Simulation summary

compound; symmetry; system; functional; remark; unrelaxed cleavage energy (total for both faces) [J m-2]; σ_max of the rigid traction–separation curve (estimated at the r²SCAN peak position) [GPa]
NiSi; Pnma, No. 62; decohesion between adjacent (100) planes, MnP-type cell with c > a > b, cleaved at a 0.73 Å layer spacing, leaving Si atoms topmost on each face; RPBE on rescaled r²SCAN geometries; not checked against measurements; 3.96; 29.9